Calculated properties

According to r2SCAN+SOC, neutral antisite Au on the In sublattice in YAuIn in P31m (27-atom cell) has a density of states within about 0.4 eV of the Fermi level of 0.449 states/eV per atom. According to HSE06, W substituting for Zr in ZrAuIn in P63mc (1 in 12) has a density of states within about 0.4 eV of the Fermi level of 0.277 states/eV per atom. At the BEEF-vdW level, a neutral Sn vacancy defect (13-fold site) in AgSn5 in Fmmm (24-atom cell) shows a density of states within about 0.4 eV of the Fermi level of 0.462 states/eV per atom. According to r2SCAN+SOC, ordered Hf3In0.5Al0.5 in P4/mmm has a density of states within about 0.4 eV of the Fermi level of 0.811 states/eV per atom. According to WC, MgAgBi in P4/nmm has a density of states within about 0.4 eV of the Fermi level of 0.238 states/eV per atom. According to PBEsol, a neutral C vacancy defect (next to 3 Hf and 3 Mo) in Hf4MoC3N2 in R-3m (30-atom cell) has a density of states within about 0.4 eV of the Fermi level of 0.272 states/eV per atom. According to r²SCAN, neutral antisite Ni on the Hf sublattice in HfRh4NiZn2 in P4/mmm (32-atom cell) has a density of states within about 0.4 eV of the Fermi level of 0.487 states/eV per atom, a spin polarisation near the Fermi level of -23.92 %, a net spin moment of the cell of 10.72 μB and a largest spin moment on one atom of 1.156 μB. According to optB88-vdW, Al substituting for W in W in Im-3m (1 in 32) has a density of states within about 0.4 eV of the Fermi level of 0.440 states/eV per atom. According to PBEsol, Hf3Co2Si2Ge in Cmc21 has a density of states within about 0.4 eV of the Fermi level of 0.740 states/eV per atom and an energy of mixing from Hf3Co2Si3 and Hf3Co2Ge3 in the Cmcm structure of 15.49 meV/atom. At the PBEsol level, Ca substituting for Y in hexagonal Laves phase YOs2 (25% Ca) shows a density of states within about 0.4 eV of the Fermi level of 0.940 states/eV per atom. According to HSE12s, Pd7Au in Fm-3m has a density of states within about 0.4 eV of the Fermi level of 1.151 states/eV per atom. At the TM level, W2FeB2 in P4/mbm shows a density of states within about 0.4 eV of the Fermi level of 0.448 states/eV per atom, a spin polarisation near the Fermi level of -18.98 % and a largest spin moment on one atom of 1.655 μB. According to r²SCAN, Cu12AlGe3 in Im-3m has a density of states within about 0.4 eV of the Fermi level of 0.296 states/eV per atom and an energy of mixing from Cu3Ge and Cu3Al in the Pm-3m structure of 4.808 meV/atom. According to vdW-DF3-opt2, Cu substituting for Nb (site 2 of 2) in NbIr in Pmma (1 in 12) has a density of states within about 0.4 eV of the Fermi level of 0.782 states/eV per atom. According to r2SCAN+SOC, Si substituting for Ga in ordered Ba0.5Sr0.5PdGa in P-3m1 (1 in 8) has a density of states within about 0.4 eV of the Fermi level of 0.710 states/eV per atom. According to PBEsol, In substituting for Ge (4-fold site) in Sr2ScIr4Ge3 in P-4m2 (1 in 12) has a density of states within about 0.4 eV of the Fermi level of 0.389 states/eV per atom.